Calculated properties

gamma′-Ni3Ga, lattice parameters set to Ni3Si values
functional: CHGNet 0.3.0 (machine-learned potential)
isotropic aggregate VP: 5.840 km/s
polycrystalline shear wave velocity: 2.327 km/s
θD^el: 356.4 K

B2 nickel monoaluminide
functional: CHGNet 0.3.0 (machine-learned potential)
isotropic aggregate VP: 5.655 km/s
polycrystalline shear wave velocity: 1.951 km/s
θD^el: 288.2 K